{"compound": "VTa2NbS8", "space_group": "Pmmm, No. 47", "system": "(001)-plane biaxial strain: -1%", "method": "RPBE", "net magnetization [Bohr magnetons per atom]": 0.12}